Simulation summary

Q: What does HSE06 hybrid DFT give for the (001) facet of ordered InAs$_{0.75}$P$_{0.25}$ (space group Pmm2) (terminated by a half layer of In, with 2 As beneath, from the bulk band edges)?
A: The electron affinity (EA) is 4.2 eV.

Task: estimate the r2SCAN meta-GGA result for a random mixed crystal of Sc$_{0.25}$Zr$_{0.75}$Au$_{3}$ (space group Pmmn).
Answer: volume 18 Å³ per atom

Q: What does r2SCAN with HSE06 band edges give for the H interstitial (H$_{\mathrm{i}}$) in In$_{2}$MoO$_{6}$ (space group P4$_{2}$/mnm) (remark: further charges may be stable; Its formation energy is below zero at every Fermi level, so either the crystal takes up this defect in bulk, or a competing phase that would limit it isn't listed)?
A: The unpaired-spin count for q = +1 is 0.00 and the unpaired-spin count for q = 0 is 1.

Task: estimate the HSE06 hybrid DFT result for Al incorporated on the Hf sublattice (AlHf) in ordered Hf$_{0.5}$Zr$_{0.5}$O$_{2}$ (space group Pc) (ordered alloy) (remark: shallow levels aren't counted).
Answer: lowest stable charge state -1 e